Calculations on gaseous TiF3(NH3)⁻ (in loosely held pieces, anion of: amminetrifluorotitanium) with ωB97M-V//ωB97X-D3(BJ) (remark: a ground state's spin is unsure; spin-contaminated) yield a ground-state multiplicity of 1.
With ωB97M-V//ωB97X-D3(BJ), we obtain for gaseous Ru(EtCp)Et⁻ (anion of: ethyl(ethylcyclopentadienyl)ruthenium) a ground-state multiplicity of 2.
Calculations on gaseous TaCl3(NMe2)⁻ (anion of: trichloro(dimethylamido)tantalum) with ωB97M-V//ωB97X-D3(BJ) (remark: a ground state's spin is unsure; spin-contaminated) yield a ground-state multiplicity of 1.
With ωB97M-V//ωB97X-D3(BJ), we obtain for gaseous FeH2(CO)4⁺ (rearranged, cation of: tetracarbonyldihydridoiron) (remark: a ground state's spin is unsure) a ground-state multiplicity of 4.
Calculations on gaseous IrBr4⁺ (cation of: iridium tetrabromide) with ωB97M-V//ωB97X-D3(BJ) yield a ground-state multiplicity of 1.
Calculations on gaseous BrCN (name: cyanogen bromide) with ωB97M-V//ωB97X-D3(BJ) yield a ground-state multiplicity of 1.
With ωB97M-V//ωB97X-D3(BJ), we obtain for gaseous ReCl⁺ (cation of: rhenium monochloride) a ground-state multiplicity of 6.
Calculations on gaseous TiH (name: titanium monohydride) with ωB97M-V//ωB97X-D3(BJ) yield a ground-state multiplicity of 4.
With ωB97M-V//ωB97X-D3(BJ), we obtain for gaseous HfMeCl2⁻ (anion of: dichloro(methyl)hafnium) a ground-state multiplicity of 1.
Calculations on gaseous Mn(OH)2⁻ (anion of: dihydroxomanganese) with ωB97M-V//ωB97X-D3(BJ) yield a ground-state multiplicity of 5.
With ωB97M-V//ωB97X-D3(BJ), we obtain for gaseous NiOI⁺ (rearranged, cation of: iodooxonickel) (remark: spin-contaminated; lacks the spin-orbit correction) a ground-state multiplicity of 1.
Calculations on gaseous IrO2(OH) (name: hydroxodioxoiridium) with ωB97M-V//ωB97X-D3(BJ) yield a ground-state multiplicity of 1.
With ωB97M-V//ωB97X-D3(BJ), we obtain for gaseous MoF3 (name: molybdenum trifluoride) a ground-state multiplicity of 4.
Calculations on gaseous HfMeF2⁺ (cation of: difluoro(methyl)hafnium) with ωB97M-V//ωB97X-D3(BJ) yield a ground-state multiplicity of 1.
Calculations on gaseous Mo(NH3)⁻ (anion of: amminemolybdenum) with ωB97M-V//ωB97X-D3(BJ) (remark: the ion is at best metastable) yield a ground-state multiplicity of 6.
Calculations on gaseous CoCl⁺ (cation of: cobalt monochloride) with ωB97M-V//ωB97X-D3(BJ) yield a ground-state multiplicity of 4.
With ωB97M-V//ωB97X-D3(BJ), we obtain for gaseous Ag(NH3)⁻ (in loosely held pieces, anion of: amminesilver) a ground-state multiplicity of 1.
With ωB97M-V//ωB97X-D3(BJ), we obtain for gaseous MnF2⁺ (cation of: manganese difluoride) a ground-state multiplicity of 5.
Calculations on gaseous TaS⁻ (anion of: tantalum monosulfide) with ωB97M-V//ωB97X-D3(BJ) (remark: spin-contaminated) yield a ground-state multiplicity of 3.
With ωB97M-V//ωB97X-D3(BJ), we obtain for gaseous HfCl2(OtBu)⁻ (anion of: (tert-butoxo)dichlorohafnium) a ground-state multiplicity of 1.
Calculations on gaseous CoF3 with ωB97M-V//PBE0-D3(BJ) yield a spin multiplicity of the ground state of 5.
With ωB97M-V//PBE0-D3(BJ), we obtain for gaseous MoOCl3 a spin multiplicity of the ground state of 2.
Calculations on gaseous Rh(NH2)(chd)⁺ (cation of: amido(1,3-cyclohexadiene)rhodium) with ωB97M-V//ωB97X-D3(BJ) yield a ground-state multiplicity of 2.
With ωB97M-V//ωB97X-D3(BJ), we obtain for gaseous WBr3⁺ (cation of: tungsten tribromide) (remark: a ground state's spin is unsure) a ground-state multiplicity of 3.